Simulation summary

rev-vdW-DF2 gives orthorhombic Pt₃TcO₆ (Cmmm, No. 65) an atomic volume of 11.5 Å3/atom.